1. amorphous InGaZnO4 of low density (4.75 g/cm³), In atom (neighbours O at 2.02, 2.03, 2.09 and 2.11 Å; nearest metal Zn at 2.97 Å; 2.18 Å from the defect) at an O vacancy (charge +2; the missing O was bonded to 2 In and 1 Zn; nearest metals In at 2.2 Å, Zn at 2.3 Å, In at 2.4 Å, Ga at 3.2 Å and In at 3.5 Å): r2SCAN meta-GGA (remark: not checked against measurements; a learned potential made the glass; includes a lasting rearrangement of the glass; without the cell's charged background, about 0.2 eV higher per unit of positive charge; with the core hole its sign may differ) initial-state In 1s core-level binding energy shift relative to the In average in the defect-free film 0.61 eV, In 1s binding energy shift without final-state effects, relative to the same atom in the absence of the defect 0.80 eV